DFT results

* thermally activated atomic layer deposition of TiSi2 on (111)-oriented, silicon-terminated C54-TiSi2 via consecutive Ti(C6H6)2, Si2Cl6 and H2 exposures, doses: 10 Pa for 2 s then 100 Pa for 10 s then 100 Pa for 10 s, with 5 s purges: a mean-field microkinetic model on r2SCAN+rVV10//rev-vdW-DF2 (worse than guessing on published processes) (remark: this model missed its lab check; the model has no sink for the precursor's carbon, so any that stays limits growth; saturation is unsure, as dense layers rebuild the surface; self-limited growth, off the film's composition, with solid SiC favoured) net Si growth per cycle (400 °C) 0.39 atoms/nm², net Ti growth per cycle (400 °C) 0.36 atoms/nm²
* ZnO:Al (P63mc, [Al] = 2.6×10²¹ cm⁻³, 6.25% of Zn sites), non-SOC calculation, ordered array of neutral impurities, host at its undoped r2SCAN lattice constants: LAK on r2SCAN geometries (remark: not checked against measurements) number of free electrons per dopant 1
* cubic zinc(II) selenide [F-43m], intrinsic stacking fault (ISF) on (111), 2×10²⁰ h⁺/cm³ in the valence band: HSE06 on r2SCAN geometries (remark: not checked against measurements) fault energy 12.2 mJ/m²
* LaF3 (0001), reaction La* + 3 F* + TMEDA(g) → La vacancy + LaF3(TMEDA)(g) (TMEDA = tetramethylethylenediamine) at a top La atom (originally bonded to 9 F), periodic surface cell, 1.33 nm² in area: rev-vdW-DF2//r2SCAN+rVV10 (remark: not checked against measurements) overall reaction energy per atom removed 3.65 eV
* cubic gallium(III) arsenide, oxygen in an interstitial position, net charge -2 e: r2SCAN on-site force constant of O (in any direction) 9.4 eV/Å²
* amorphous Al2O3/bixbyite In2O3(001) interface with one nearby In atom replaced by Mg, 3.8 Å past interface 1 into the bixbyite In2O3: TASK (remark: one site in one model; a metastable level in HSE06; the same calculation in HSE06 missed its lab check) transition level above valence band of bixbyite In2O3 (+1/0) 0.14 eV, transition level above valence band of bixbyite In2O3 (0/-1) 0.04 eV
* Ce-substituted Hf0.5Zr0.5O2 (monoclinic, P21/c) with a Ce cation fraction of 6.25%, σ = 0, single SQS configuration, Hf15Zr15Ce2O64: r2SCAN (remark: not checked against measurements) mean optical permittivity 4.82
* HF attack on a Si(OSiH3)F2-OSiH3 cluster representing SiO2 with Si–O bond rupture in aqueous medium, 6 added explicit waters, c(etchant) = 1 mol/L, along the associative path: LC-ωPBE-D3(BJ)/SMD//B3LYP-D4 (remark: this method missed its lab check) Gibbs energy of the reactant complex relative to the separated reactants (25 °C) 38.1 kJ/mol, Gibbs energy of the first transition state relative to the separated reactants (Si-F forms, 25 °C) 43.0 kJ/mol, Gibbs energy of the first intermediate relative to the separated reactants (adduct, 25 °C) 13.3 kJ/mol, Gibbs energy of the second transition state relative to the separated reactants (Si-O forms, 25 °C) 43.7 kJ/mol, Gibbs energy of the second intermediate relative to the separated reactants (adduct, 25 °C) 35.9 kJ/mol, Gibbs energy of the third transition state relative to the separated reactants (H transfer, 25 °C) 45.8 kJ/mol
* gas-phase reaction MoOBr4 → MoBr4 + O: a collision-limit estimate on ωB97M(2)//PBE0-D3(BJ) with Lindemann falloff (remark: not checked against measurements) log10 of an upper bound on the rate constant in s⁻¹ (300 °C, in 100 Pa of N2) -26.0
* HfO2 in the polar orthorhombic (Pca2₁) phase with anion-site N (3.12%) and compensating vacancies on 1.56% of the O sites, (111) film under -2% biaxial epitaxial strain, Hf32O61N2 cell: LDA (remark: not checked against measurements) mean static permittivity (at fixed strain) 20.3, static permittivity normal to the film (at fixed strain) 21.5, mean optical permittivity 5.26, static permittivity along the long axis a (at fixed strain) 18.3, static permittivity along b (at fixed strain) 21.5, static permittivity along the polar axis c (at fixed strain) 21.1
* F atom elimination from SiF3I upon gas-phase electron capture to leave the SiF2I⁻ anion: ωB97M-V//ωB97X-D3(BJ) (remark: not checked against measurements) thermochemical threshold energy at 0 K 3.73 eV
* Ru growth on Ru(0001) by thermal ALD, half-cycle A: Ru3(CO)12, half-cycle B: (CH3)2NNH2, doses: 10 Pa for 2 s then 100 Pa for 10 s, with 5 s purges: a mean-field microkinetic model on rev-vdW-DF2 (worse than guessing on published processes) (remark: this model missed its lab check; the model has no sink for the precursor's carbon, so any that stays limits growth; unlimited, CVD-like growth from an endless supply of gas, with solid C favoured) net Ru growth per cycle (100 °C) 0.61 atoms/nm², net Ru growth per cycle (200 °C) 760 atoms/nm², net Ru growth per cycle (300 °C) 120000 atoms/nm², net Ru growth per cycle (400 °C) 140000 atoms/nm²
* EtSH adsorbed on a free monolayer of MoS2, with one top S in 16 missing, not dissociated, surface concentration 0.72E14 cm-2: ωB97M-V//r2SCAN+rVV10 (remark: not checked against measurements) adsorption energy (negative if bound) -0.70 eV
* theta-aluminium oxide, vacant oxygen site, +1 charge state, spin-1/2, at the O site with 3 Al neighbors at an average distance of 1.83 Å, near-Cs symmetry: DD-PBE0 on HSE06 geometries (remark: this charge is never the stable one) net spin on all the Al atoms 0.69 electrons, net spin on all the O atoms 0.31 electrons
* gas-phase reaction Ni(MeCp)2 + NH3 → Ni(MeCp)(NH2) + MeCpH: ωB97M(2)//PBE0-D3(BJ) (remark: not checked against measurements) reaction enthalpy at 298 K 148.1 kJ/mol
* gas-phase dissociative ionization e⁻ + BiPh2 → BiPh + Ph⁺ + 2 e⁻: r2SCAN-D4//ωB97X-D3(BJ) (remark: not checked against measurements) thermochemical threshold energy at 0 K 10.29 eV
* a-InGaZnO4 model prepared by cooling at 3 K/ps, O atom (bonded to 2 Ga and 2 Zn; 3.01 Å from the defect) at interstitial H (charge -1; as H on metal; nearest metals In at 1.8 Å, Ga at 2.7 Å, Zn at 2.9 Å, Ga at 2.9 Å and In at 2.9 Å): r2SCAN (remark: such values missed their lab check; a learned potential made the glass; usually not the lowest form at this charge; includes a lasting rearrangement of the glass) quadrupole coupling C_Q of ¹⁷O -2.86 MHz, field-gradient asymmetry η 0.63
* clean Cu(111), reaction RuCpEt(CO)2 → C9H9O2Ru* + H* (by C-H scission; RuCpEt(CO)2 = dicarbonyl(cyclopentadienyl)(ethyl)ruthenium), 0.88 nm² of surface per supercell: r2SCAN+rVV10 Bader charge of the reacting Cu atom at the transition state 0.17 e, Bader charge of the reacting C atom at the transition state -0.27 e, Bader charge of the reacting H atom at the transition state -0.07 e
* antipolar Pbca-HfO2 with 6.25% of the host cations replaced by cerium, Hf30Ce2O64 SQS supercell, one configuration, matched to the polar phase's (001) plane at -1% biaxial strain, own lowest-energy orientation: LDA (remark: not checked against measurements) shortest edge of the pseudocubic cell 4.956 Å, middle edge of the pseudocubic cell 5.056 Å, longest edge of the pseudocubic cell 5.148 Å
* transition state for Si(OCH3)3(CH2CH2CH3) + cyclo[OSiH2OSiH2OSiH2] → Si(OCH3)2(CH2CH2CH3)(OSiH2OSiH2OSiH2OCH3) in the gas phase, singlet path, step 2 of 2; second reactant: a molecular model of a siloxane ring of three Si; surface modeled: silica: ωB97X-D3(BJ) magnitude of the imaginary frequency 74 cm-1, O-Si distance (additional bond between the two reactants) 2.10 Å, O-Si Mayer bond order (additional bond between the two reactants) 0.34, total Hirshfeld charge on the first reactant's atoms 0.19 e
* hexagonal niobium disilicide [P6_222], random distribution of silicon vacancies, mean over directions with stationary atoms, defect-to-lattice-site ratio 3.2:100, or 5% of the silicon positions: r2SCAN + Kubo-Greenwood on PBEsol geometries (remark: not checked against measurements) residual resistivity 129 μΩ cm, residual resistivity per defect concentration 41 μΩ cm per % of sites
* amorphous hydrogenated silicon carbonitride (a-SiCN:H) containing 39 at.% hydrogen (Si36N22C28H54 model), one CO molecule, diffusion bottleneck in a single cell, its center 2.1 Å from the closest atom of the guest-free glass, closest contact d(O–H) = 2.32 Å: PBE0-D3(BJ) on r2SCAN+rVV10 geometries (remark: not checked against measurements; the glass is a bond-switching model; for the intact gas, which may also react with the glass) barrier to permeation (highest point of the easiest path through the glass, relative to the free gas) 0.05 eV, barrier to diffusion (highest point of the easiest path through the glass, relative to the lowest site) 0.35 eV
* surface reaction CH3O(ads) → CH3(ads) + O(ads) on the Mo/N-terminated (001) plane of β-Mo2N: RPBE//rev-vdW-DF2 activation barrier from the adsorbed reactant 1.54 eV
* SrHgPb [P63mc], r2SCAN structure: r2SCAN + SOC + Boltzmann transport with a constant relaxation time (remark: the same calculation in r2SCAN missed its lab check on Hall coefficients for a constant mean free path) ordinary weak-field Hall coefficient at 295 K (negative if electron-like) (field along a) -34.5 ×10⁻¹⁰ m³/C, ordinary weak-field Hall coefficient at 295 K (negative if electron-like) (field along c) -71.8 ×10⁻¹⁰ m³/C, ordinary weak-field Hall coefficient at 295 K (negative if electron-like) (averaged over directions) -46.9 ×10⁻¹⁰ m³/C
* SiHBr surface species on an WSi2(112) slab (tetragonal, Si-terminated): rev-vdW-DF2 (remark: the surface itself rearranges) shortest bond from adsorbate Si to surface Si 2.27 Å, shortest bond from adsorbate Si to surface W 2.56 Å, Si-H bond length within the adsorbate 1.50 Å, Si-Br bond length within the adsorbate 2.27 Å
* Ga2O3 with an amorphous structure, Ga atom (bonded to 5 O; 3.98 Å from the defect) at interstitial H (charge +1; as a hydroxyl; nearest metals Ga at 2.3 Å, Ga at 2.3 Å, Ga at 2.8 Å, Ga at 2.8 Å and Ga at 3.2 Å): r2SCAN (remark: not checked against measurements; a learned potential made the glass; without the cell's charged background, about 0.2 eV higher per unit of positive charge; with the core hole its sign may differ) initial-state Ga 1s binding-energy shift (relative to its element's mean in the defect-free film) 0.23 eV, initial-state Ga 1s binding-energy shift (relative to the same atom without the defect) 0.07 eV
* gas-phase dissociation c-C4HF7⁺ (rearranged) → C4HF6 (SMILES F[C]1C(F)C(F)(F)C1(F)F) + F⁺, parent molecule: heptafluorocyclobutane: ωB97M-V//ωB97X-D3(BJ) (remark: not checked against measurements) dissociation energy at 0 K 11.34 eV
* IrO2 [P42/mnm], rutile-type structure, in tension along [100], other stresses relaxed: r2SCAN (remark: run without spin, though a magnetic state lies lower at the highest stress) strain energy (at 30% tensile strain) 434.4 meV/atom, strain energy (at 32.5% tensile strain) 504.9 meV/atom, strain energy (at 35% tensile strain) 574.0 meV/atom, strain energy (at 37.5% tensile strain) 638.8 meV/atom
* hydroxylated monoclinic HfO2(-111) slab carrying 2.3 bridging and 2.3 terminal OH groups per square nanometer, band of the antisymmetric C-H stretch of CH3 bonded to C (2 modes per cell) at the reacting site after the step O-H* + ZnEt2 → O-ZnEt* + C2H6, computational cell 1.3 nm² in area: PBEsol (remark: such values missed their lab check in r2SCAN+rVV10; the product may have lower forms) harmonic wavenumber (intensity-weighted mean) 2976 cm-1
* amorphous In-Zn oxide (In:Zn = 1:5), Zn atom (bonded to 4 O; 2.92 Å from the defect) at an O vacancy (charge 0; the missing O was bonded to 1 In and 3 Zn; nearest metals Zn at 1.7 Å, Zn at 1.8 Å, Zn at 2.1 Å, In at 2.2 Å and Zn at 2.9 Å): r2SCAN (remark: not checked against measurements; a learned potential made the glass; it may ionize in a larger cell; with the core hole its sign may differ) initial-state Zn 1s binding-energy shift (relative to its element's mean in the defect-free film) 0.32 eV, initial-state Zn 1s binding-energy shift (relative to the same atom without the defect) 0.14 eV
* zb-AlN supercell whose cation sublattice is 8.33% beryllium and whose anion sublattice is 8.33% oxygen, σ = 0, single SQS configuration, Al44Be4N44O4: r2SCAN+rVV10 effective coordination number of O 3.1, mean bond length of O 1.830 Å
* amorphous TiO2 with 4.1 OH/nm², reaction O-H* + MoO2Cl2 → O-MoO2Cl* + HCl at a full inhibitor layer of aniline (bound by aniline + OH* → C6H6N* + H2O; 2.7 per nm²), less one molecule per cell,, 1.46 nm² of surface per supercell: r2SCAN+rVV10 (remark: one patch of a glass that a learned potential made) reacting H-Cl distance at the transition state 1.46 Å, reacting Mo-O distance at the transition state 1.88 Å, reacting O-H distance at the transition state 1.32 Å, reacting Mo-Cl distance at the transition state 2.81 Å